Calculated properties

compound, space group, case, functional, remark, result
β-Ga2O3, -, "Ca–Ti complex (Ca_Ga–Ti_Ga), charge +1, spin 1/2, on the Ga site with 6 O at a mean 2.00 Å and the Ga site with 6 O at a mean 2.00 Å, about C1 symmetry, nucleus: Ga with 4 O at 1.80 to 1.91 Å, 1.91 Å from the atom with the most spin", PBEsol on HSE06 geometries, the isotropic part lacks core polarization, isotropic ⁶⁹Ga hyperfine coupling a -55.2 MHz; axial ⁶⁹Ga hyperfine coupling b (A∥ = a + 2b) 1.60 MHz
"Al2O3(0001) (α phase, hydroxylated, terminal OH: 5.1 nm⁻², bridging OH: 5.1 nm⁻²)", -, "Hf atom (in C9H24HfN3; bonded to 3 N, and to O of the surface) of the adsorbed product of the step O-H* + Hf(NEtMe)4 → O-Hf(NEtMe)3* + HNEtMe, adsorption density 0.73 nm⁻²", HSE06 ΔSCF on r²SCAN+rVV10 geometries, "its lab check passed, but had no case like this; its calibration, in a metal, may not carry over; the product may have lower forms; less sure for a transition metal in a compound", "core-level Hf 4f7/2 binding energy (from the vacuum level of the adsorbate-free surface, calibrated to one measured line) 19.92 eV"
splitting of chemisorbed COOH into adsorbed CO2 and a hydrogen adatom on Al-terminated Ni2Al3(10-11), -, -, rev-vdW-DF2, this method missed its lab check, activation barrier from the adsorbed reactant 0.95 eV
wurtzite AlN, P63mc, "Sc on Al's site next to Ti on Al's site, charge 0, spin 1/2, about Cs symmetry, nucleus: Ti with 4 N at 1.96 to 2.04 Å, part of the defect and with the most spin", HSE06, not checked against measurements, quadrupole coupling eQVzz/h of ⁴⁷Ti -34.0 MHz; field-gradient asymmetry η 0.11
In2O3 (Ia-3) with I on 1.04% of the O sites (4.8×10²⁰ cm⁻³), -, "periodic array of neutral dopants, at the undoped r2SCAN lattice, no spin-orbit coupling", TASK on r²SCAN geometries, not checked against measurements, Fermi level above the conduction band edge (undoped host with as many electrons in rigid bands) 0.758 eV; density of states at the Fermi level (undoped host with as many electrons in rigid bands) 1.1e+21 per eV per cm³
hydrogenated a-Si containing 10 atomic percent hydrogen (represented by H12Si108), -, "reaction Si-H + HBr → Si-Br + H2 of one molecule with one Si-H bond, one 1.5 Å bond taken as representative, with the attacked Si bonded to 2 H and 2 Si and the leaving H bonded to 1 Si", PBE0-D3(BJ) on r²SCAN+rVV10 geometries, the same calculation in r2SCAN+rVV10 missed its lab check on reaction energies; a learned potential made the glass; some cells of the glass have a lower form; the molecule splits at another bond first, "reaction energy (from the free gas and the empty glass, with the by-product removed to the gas, negative if favourable) -0.42 eV"
W-for-Zr substitution in amorphous Ni50Zr50, -, average over sites, RPBE on r²SCAN geometries, not checked against measurements; a learned potential made the glass; only 2 sites gave a value, substitution energy (against bulk W and bulk Zr) 1.04 eV
(101) facet of SiO2 in the α-cristobalite phase capped with 4.9 OCH3 per nm², -, "surface O atom (bonded to Si, and to Si of the adsorbate; 0.8 Å below the adsorbate-free surface's top heavy atom) beside reacted SiCl4 (split into Cl3Si (on O) and CH3Cl (with CH3 from the slab, with no bond to the surface)), adsorption density 0.61 nm⁻²", r²SCAN on r²SCAN+rVV10 geometries, other products may be lower, "Bader charge of O (ground state) -1.61 e; Bader charge of O (with the core hole, counting its charge) -0.91 e"
reaction Ru(Me-amd)(CO)* → Ru(CO)* + Me-amd* on Ru(10-15) precovered with 11.8 O per nm², -, "1.35 nm² cell, Me-amd: N,N'-dimethylacetamidinate", RPBE//rev-vdW-DF2, the saddle has no imaginary mode on a rigid slab; the search may have missed a lower arrangement of the layer; DFT didn't follow the whole path; it binds differently on the clean surface, "energy of the transition state less that on the clean surface, both relative to the gas 3.56 eV"
Hf0.5Zr0.5O2 in the polar orthorhombic Pca2_1 phase, -, "biaxially strained (0%) (101) film, single Hf16Zr16O64 SQS, coherent polarization reversal, O-crossing path through Pbcm (cation planes traversed)", PBEsol, the same calculation in r2SCAN+rVV10 missed its lab check; real films switch at far lower fields, intrinsic coercive field from the path's steepest slope (forward) 16.5 MV/cm; intrinsic coercive field from the path's steepest slope (backward) 16.5 MV/cm
reaction Cu(cod)* → Cu(cyclo[CCH2CH2CHCHCH2CH2CH])* + H* on Al/Cu-terminated θ-CuAl2(101), -, "cod: 1,5-cyclooctadiene", optB88-vdW//rev-vdW-DF2, this method puts whole depositions too far uphill, reaction energy (each species adsorbed separately) 0.08 eV
a-InGaZnO4 cooled at a rate of 3 × 10¹² K/s, -, "Zn atom (bonded to 3 O at 1.88 to 1.95 Å), sample 6, generated by quenching, no defect introduced", LAK on r²SCAN geometries, such values missed their lab check; a learned potential made the glass, quadrupole coupling C_Q of ⁶⁷Zn 54.6 MHz
oxygen vacancy in 4:2:3 amorphous In-Ga-Zn oxide (In:Ga:Zn cation ratio), -, -, HSE06 (relaxed in HSE06), a learned potential made the glass; not checked against measurements, "standard deviation over sites of the lowest single-hop barrier (charge +2, the vacancy moves) 0.28 eV"
a shorted capacitor of wurtzite Al0.86B0.14N (0001) between MoSi2(110) electrodes, -, "8 cation planes thick, ordered alloy with zigzag chains of the rarer cation, tetragonal MoSi2 strained to fit the film, abrupt single-domain model", TASK on r²SCAN+rVV10 geometries, not checked against measurements; an electrode reconstructed, out-of-plane electric field in the film (negative if it opposes the polarization) -2.5 MV/cm
clean Cu2O(111), -, "surface Cu atom (bonded to 2 O; 0.7 Å below the adsorbate-free surface's top heavy atom) beside reacted GaMe3 (split into C2H6Ga (on O) and CH3O (with O from the slab, with no bond to the surface)), adsorption density 0.81 nm⁻²", HSE06 ΔSCF on r²SCAN+rVV10 geometries, "its lab check passed, but had no case like this; another termination may be more stable; the surface is metastable, as it has a lower form; includes a rearrangement of the slab; other products may be lower; less sure for a transition metal in a compound", core-level Cu 2p3/2 binding-energy shift (relative to the substrate's own line) 0.23 eV
amorphous In-Ga-O with In:Ga = 1:1, -, O atom (of those within 4 Å) whose 1s level changes most at interstitial H (charge -1), r²SCAN ΔSCF, "not checked against measurements; a learned potential made the glass; without the cell's charged background, about 0.2 eV higher per unit of positive charge; some sites include a lasting rearrangement of the glass; most sites probably have a lower form", "core-level O 1s binding-energy shift (relative to its element's mean in the defect-free film, mean over 32 sites) -0.18 eV; core-level O 1s binding-energy shift (relative to its element's mean in the defect-free film, lowest of 32 sites) -0.78 eV; core-level O 1s binding-energy shift (relative to its element's mean in the defect-free film, highest of 32 sites) 0.58 eV; core-level O 1s binding-energy shift (relative to its element's mean in the defect-free film, mean over the 3 sites where it's bonded to 3 Ga) 0.23 eV; core-level O 1s binding-energy shift (relative to its element's mean in the defect-free film, mean over the 7 sites where it's bonded to 2 In and 1 Ga) -0.37 eV; core-level O 1s binding-energy shift (relative to its element's mean in the defect-free film, mean over the 4 sites where it's bonded to 2 In and 2 Ga) 0.08 eV"
amorphous In-Zn-O with In:Zn = 1:2, -, "Zn atom (bonded to 5 O; to 4 O without the defect; 2.49 Å from the defect) at interstitial H (charge -1; as a hydroxyl; nearest metals Zn at 2.4 Å, Zn at 2.5 Å, Zn at 2.5 Å, Zn at 2.5 Å and In at 3.1 Å)", r²SCAN, "such values missed their lab check; a learned potential made the glass; it may ionize in a larger cell; metals trap two of the electrons, and in HSE06 such forms are almost never as stable as charge +1; includes a lasting rearrangement of the glass", quadrupole coupling C_Q of ⁶⁷Zn -18.0 MHz; field-gradient asymmetry η 0.15
gaseous W(CO)4(PMe3), -, name: tetracarbonyl(trimethylphosphine)tungsten, ωB97M-V//ωB97X-D3(BJ), -, W 5d share of the orbital emptied by vertical ionization 66 %; O 2p share of the orbital emptied by vertical ionization 18 %; C 2p share of the orbital emptied by vertical ionization 13 %; root-mean-square radius of the orbital emptied by vertical ionization 1.9 Å
W2N, I4_1/amd, Co hopping between interstitial positions, optB86b-vdW on r²SCAN geometries, "not checked against measurements; the host's order may not be its lowest; a lower, disordered structure isn't counted", migration barrier (in all three dimensions) 2.13 eV; solution energy at the highest saddle (against bulk Co) 5.12 eV
C(110):H diamond, -, "neutral As atom on C's site, lateral cell area of 1.07 nm²", RPBE//r²SCAN+rVV10, r2SCAN+rVV10 missed its lab check; a carrier lies partly on the slab's underside; its electronic state is in doubt, "segregation energy from the fifth atomic layer to the second atomic layer (negative if favourable) -0.97 eV; segregation energy from the fifth atomic layer to the third atomic layer (negative if favourable) -0.25 eV; segregation energy from the fifth atomic layer to the fourth atomic layer (negative if favourable) -0.05 eV; segregation energy from the fifth atomic layer to the top atomic layer, with that site's H gone to the gas as ½ H2 (negative if favourable) -5.63 eV"
wurtzite GaN, -, "As–Ca complex (As_N–Ca_Ga), charge +2, spin 1/2, about C1 symmetry, nucleus: Ga with 3 N at 1.88 to 1.89 Å, 2.79 Å from the atom with the most spin", HSE06, the isotropic part lacks core polarization, principal ⁶⁹Ga hyperfine value (smallest in size) -2.70 MHz; principal ⁶⁹Ga hyperfine value (middle in size) -20.2 MHz; principal ⁶⁹Ga hyperfine value (largest in size) -20.4 MHz
Si, P63/mmc, "hexagonal-diamond structure, in shear on (0001) along [2-1-10], other stresses relaxed", r²SCAN, -, true shear stress (at 21% shear strain) 9.62 GPa; true shear stress (at 24.5% shear strain) 10.0 GPa; true shear stress (at 28% shear strain) 9.98 GPa; true shear stress (at 31.5% shear strain) 9.30 GPa
monoclinic HfO2, P21/c, "F on O's site next to Ti on Hf's site, charge 0, spin 1/2, on the O site with 3 Hf at a mean 2.08 Å, about C1 symmetry, nucleus: O with 1 Ti at 2.00 Å and 2 Hf at 2.04 to 2.11 Å, 2.0 Å from the atom with the most spin", r²SCAN on HSE06 geometries, in a test radical the isotropic part was over 25% off the all-electron value, isotropic ¹⁷O hyperfine coupling a 4.42 MHz; axial ¹⁷O hyperfine coupling b (A∥ = a + 2b) -0.97 MHz
a-In–Ga–Zn–O with cation ratio In:Ga:Zn = 1:4:1, -, "O atom (bonded to 3 Ga at 1.88 to 2.00 Å), sample 3, generated by quenching, no defect introduced", r²SCAN with semicore states, such values missed their lab check; a learned potential made the glass, quadrupole coupling C_Q of ¹⁷O 4.35 MHz
bare Rh(111), -, "reaction Me* → CH2* + H* (ligand's decomposition on a metal; following CH4 → Me* + H), 0.99 nm² cell", r²SCAN+rVV10, r2SCAN+rVV10's magnetism here may be an artefact, activation barrier (from the start of the path) 0.41 eV; reverse barrier 0.56 eV
gaseous Sc(SiCl3)Cp2, -, -, ωB97X-D3(BJ), -, dipole moment 4.21 D
a single In adatom on Ir(111), -, -, transition-state theory on r²SCAN+rVV10, "this method missed its lab check on barriers; only a scale, as the barrier is under 3 kT", rate per path of hopping in the easiest direction (25 °C) 9.4e+10 s⁻¹; rate per path of hopping in the easiest direction (100 °C) 1.6e+11 s⁻¹; rate per path of hopping in the easiest direction (250 °C) 2.7e+11 s⁻¹; rate per path of hopping in the easiest direction (400 °C) 3.8e+11 s⁻¹
hexagonal BN, -, "Mg–N complex (Mg_B–N_B), at the measured lattice, charge +2, spin 1/2, about C1 symmetry, nucleus: N with 3 B at 1.43 to 1.45 Å, 2.4 Å from the atom with the most spin", HSE06, -, net p spin on the atom (in its PAW sphere) 0.034 electrons
a-In–Ga–Zn–O with cation ratio In:Ga:Zn = 4:1:1, -, "In atom (bonded to 5 O at 2.00 to 2.29 Å), sample 6, generated by quenching, no defect introduced", r²SCAN with semicore states, "such values missed their lab check, which had only other elements; a learned potential made the glass", quadrupole coupling C_Q of ¹¹⁵In -376 MHz
4H-SiC, -, "Ge–vacancy complex (Ge_Si–V_Si), both defect sites at hexagonal (h) Si positions, net magnetization 3 μB in charge state -1 and 2 μB in charge state -2, with charge state -2 in a metastable structure", DD-r²SCAN + one-dimensional multiphonon theory with HSE06 coupling, "the spin is unsure; the pair isn't bound at some charges; from an extrapolated curve; such values missed their lab check badly, and real capture can be far faster", direct multiphonon capture cross-section at 300 K (electron capture at charge -1) 1.1e-18 cm²
gaseous Hf(C5Me5)2H2, -, "from the crystal with space group P21212, 8 formula units per primitive cell, hypothetical packing copied from the Zr analogue", rev-vdW-DF2, -, dipole moment 2.24 D; mean Hf-C bond length 2.493 Å
gaseous α-terpinene, -, "name: 1-isopropyl-4-methyl-1,3-cyclohexadiene", binary-encounter-Bethe (BEB) theory on G0W0 levels//ωB97X-D3(BJ), this method missed its lab check, peak total electron-impact ionization cross section 27.2 Å²